| formula | space group | case | functional | result | measured |
|---|---|---|---|---|---|
| Sc2CoGe6 | C2/m | - | DFT-r2SCAN | mean atomic volume 17.4 Å³/atom | - |
| AlO(OH) | Cmc21 | - | DFT-r2SCAN | D_calc 3.11 g/cm³; E_compound − E_competing phases 6 meV atom⁻¹; cohesive energy per atom 5.39 eV per atom | AlO(OH) (diaspore, Pnma): density 3.4 g/cm³ (specific gravity) |
| NdSb | Fm-3m | (100) surface | r²SCAN+rVV10 | E_vac − EF 4.08 eV | - |
| W17HfS36 | #187 | - | optB86b-vdW | net magnetization 0.00 μ_B/atom | - |
| Ga3Na3Sb4O12 | #220 | - | DFT-HSE06 | theoretical direct gap Eg^dir 4.73 eV | - |
| Ag2Pd2Hf | #65 | - | DFT-PBEsol | bulk modulus K 160 GPa | - |
| B2 PtSc | #221 | - | DFT-PBEsol | bulk modulus K 152 GPa | - |
| CsGa4O(OH)3F8 | Pm | - | DFT-r2SCAN | bulk modulus K 91 GPa | - |
| Y6In2N | Fm-3m | - | r²SCAN+rVV10 | elongation of the equilibrium morphology 1; Wulff shape flatness 1; dominant facet family's share of the equilibrium crystal shape (ECS) area 49 %; weighted surface energy of the Wulff shape 1.24 J m⁻²; formation energy E_f of 5 nm NPs -0.536 eV per atom; particle sphericity from the Wulff construction 0.94 | - |
| Ti4Ge4BiSb3 | #129 | - | DFT-r2SCAN | D_calc 7.64 g/cm³; E_compound − E_competing phases 48 meV atom⁻¹; cohesive energy per atom 4.08 eV per atom; density of states at the Fermi level 0.42 per eV per atom | - |
| Al2Mg7Ag3Te12 | #121 | - | DFT-r2SCAN | net magnetization 0.00 μ_B/atom | - |
| Zr22UCaO24N16 | #6 | - | r²SCANh | theoretical Eg 3.11 eV | - |
| W3Te2Se4 | #15 | - | r²SCAN+rVV10 | E_form -0.42 eV per atom | - |
| Ga2MgGeP4 | #31 | - | the study of doping limits (r²SCAN, against HSE06's band edges) | upper limit of the Fermi level under n-type doping, measured down from the CBM 0.73 eV; p-type Fermi level limit above Ev 0.68 eV; doping limit (lesser of n-type and p-type) 0.68 eV | - |
| Zn2PbO4 | #65 | element: O | DFT-r2SCAN | surface V_O formation energy 2.15 eV | - |
| Ba2NiPtO6 | P21/m | - | r²SCAN+U, with faces that a learned potential relaxed and DFT didn't | energy of formation of a 5 nm nanocrystal based on surface slabs optimised with an ML potential instead of DFT -1.729 eV per atom | - |